Simulation summary

[r2SCAN] Li2CaGeO4(101) surface (I-42m), outermost layer a half-occupied layer of Ca, subsurface O: surface energy σ = 1.12 J/m^2
[r2SCAN+rVV10] AsTeSe(51-2) surface (C2/m), outermost layer As (out of AsTeSe), subsurface TeSe (out of AsTeSe) and AsTeSe: surface energy σ = 0.27 J/m^2
[r2SCAN] Zr5C3N2 (R-3m), (10-11) surface, ending in half a plane of Zr over N, Zr and C: surface energy σ = 3.02 J/m^2
[r2SCAN] Zr3Te(100) surface (I-4), outermost layer Zr, subsurface Te: surface energy σ = 1.55 J/m^2
[r2SCAN+rVV10] Sr3SnS4(100) surface (I4/mmm), outermost layer Sr3SnS4, subsurface Sr3SnS4: surface energy σ = 0.49 J/m^2
[r2SCAN] B1 InSe(110) surface, outermost layer InSe, subsurface InSe: surface energy σ = 0.22 J/m^2
[r2SCAN] IrAl3 (P63/mmc), (10-11) surface, ending in Al over 2 Al: surface energy σ = 1.43 J/m^2
[r2SCAN+rVV10] AgHg2AlTe4(001) surface (I-42m), outermost layer a half-occupied layer of Hg, subsurface 2 Te: surface energy σ = 0.25 J/m^2